Computed values

Within HSE06 on r2SCAN geometries, a Ga atom (bonded to 4 O at 1.82 to 1.93 Å) in amorphous InGaZnO4 of low density (5.24 g/cm³) (defect-free, quenched sample 3) (remark: such values missed their lab check; a learned potential made the glass) is found to have a ⁷¹Ga quadrupolar coupling constant C_Q of 25.4 MHz.